{"compound": "interstitially dissolved fluorine just under the stepped (211) face of iridium", "system": "F coverage 9.6 atoms/nm² (7 per cell), most weakly bound atom at its most stable subsurface site within 2.15 Å of the surface, the rest staying adsorbed", "method": "rev-vdW-DF2", "remark": "metastable, as a structure with a displaced host atom lies over 1 eV lower", "greatest distance moved by a host atom under the combined influence of the cell's F atoms [Å]": 0.55, "lattice distortion energy of the host per cell, induced by all F atoms together [eV]": 3.41}
{"compound": "subsurface O_i in Pt(111)", "system": "10.6 O/nm² adlayer (5 per cell), weakest-bound atom placed in its most stable position 2.15 to 4.3 Å beneath the surface, all others adsorbed", "method": "rev-vdW-DF2", "remark": "the layer reconstructs the surface, and other reconstructions may be lower; a whole plane shifted sideways, so it may depend on the slab's size; metastable, as a structure with a displaced host atom lies lower", "greatest distance moved by a host atom under the combined influence of the cell's O atoms [Å]": 1.39, "lattice distortion energy of the host per cell, induced by all O atoms together [eV]": 4.55}